Simulation summary

When the reaction HfCl4 → HfCl3* + Cl* at a full inhibitor layer of butylphosphonic acid (bound by BuPO3H2 + OH* → PC4H10O3* + H2O; 5.6 per nm²) on Cu2O(100) with 5.6 bridging OH per nm² (a model of copper's native oxide) (1.43 nm² cell, gas at 10 Pa) is calculated with transition-state theory on optB88-vdW//r2SCAN+rVV10 (remark: not checked against measurements; a surface atom is drawn up, over an unknown barrier; from a constrained structure, not a true saddle; with estimated vibrations), the log10 of the rate constant of the reaction from the adsorbed state in s⁻¹ (250 °C) is -46.8.

When the reaction O-H* + MoCl5 → O-MoCl4* + HCl at a full inhibitor layer of ethanol (bound by EtOH + OH* → C2H5O* + H2O; 3.4 per nm²) on amorphous MoO3 with 4.1 × 10¹⁴ OH/cm² (model of Mo native oxide) (1.46 nm² supercell, gas pressure 10 Pa) is calculated with transition-state theory on rev-vdW-DF2//r2SCAN+rVV10 (remark: not checked against measurements; from a constrained structure, not a true saddle; one patch of a glass that a learned potential made; the products lie above the transition state; with estimated vibrations), the log10 of the rate constant of the reaction from the adsorbed state in s⁻¹ (400 °C) is 6.0.